rev-vdW-DF2 predicts that Sr2Pb4O4Br3Cl (space group P1) has an energy of mixing from SrPb2O2Cl2 and SrPb2O2Br2 in the C2/m structure of 0.943 meV/atom. revTPSS gives SrPb2O2BrCl (space group P-1) (remark: doubtful: it includes the strain energy of another functional's geometry) an energy of mixing from SrPb2O2Cl2 and SrPb2O2Br2 in the C2/m structure of 1.223 meV/atom.